PtNiCuTe₃ (space group C2/m) by r²SCAN+rVV10 => calculated density 8.59 g/cm^3, E_hull (compound itself excluded from the hull) 138 meV/atom, cohesive energy (E_coh) 3.93 eV per atom, density of states at the Fermi energy 0.52 per eV per atom
MnCuCaO₄ (space group Pmc2₁) by r²SCAN+U => calculated density 5.15 g/cm^3, E_hull (compound itself excluded from the hull) 73 meV/atom
CsSc3Zr2N6 (space group P-3m1) by r2SCAN => calculated density 5.49 g/cm^3, E_hull (compound itself excluded from the hull) 30 meV/atom, cohesive energy (E_coh) 6.18 eV per atom
Rb2BaHfO4 (space group P2/c) by r²SCAN+rVV10 => calculated density 6.35 g/cm^3, E_hull (compound itself excluded from the hull) 57 meV/atom, cohesive energy (E_coh) 5.49 eV per atom
In4Se3S3 (space group I41md) by r2SCAN => calculated density 4.99 g/cm^3, E_hull (compound itself excluded from the hull) 18 meV/atom, cohesive energy (E_coh) 3.32 eV per atom
Al₂Mo₂LiB₂ (space group Cmmm) by r2SCAN => calculated density 5.40 g/cm^3, cohesive energy (E_coh) 5.02 eV per atom, density of states at the Fermi energy 0.333 per eV per atom
AlPt₂La (space group P6₃/mmc) by r2SCAN => calculated density 11.08 g/cm^3, E_hull (compound itself excluded from the hull) 35 meV/atom, cohesive energy (E_coh) 5.92 eV per atom, density of states at the Fermi energy 0.46 per eV per atom
strontium pyrotantalate (Sr₂Ta₂O₇) (space group Cmc2₁) by r²SCAN+rVV10 => calculated density 7.08 g/cm^3, E_hull (compound itself excluded from the hull) -3 meV/atom, cohesive energy (E_coh) 7.03 eV per atom